Calculated properties

## SnGeBi4Te8 (space group Cm)
MACE-MPA-0+D3(BJ) (machine-learned potential) results
K0: 40 GPa

## MnNi3Se4 (space group P-43m)
MACE-MPA-0 (machine-learned potential) results
K0: 44 GPa

## Sn2Ge2SeTe3 (space group Cm)
PET-MAD-S 1.6 (machine-learned potential) results
K0: 26 GPa

## CoPTe (space group P213)
DFT-PBEsol results
K0: 142 GPa

## cubic AlP
PBEsol+D3(BJ) results
K0: 91 GPa
expt.: bulk modulus = 95 GPa

## Ni3Pt (space group P63/mmc)
MACE-MPA-0 (machine-learned potential) results
K0: 206 GPa

## NbVO4 (space group Cmcm)
SevenNet-0 (machine-learned potential) results
K0: 70 GPa

## HMgOF (space group Pmn21)
DFT-PBEsol results
K0: 98 GPa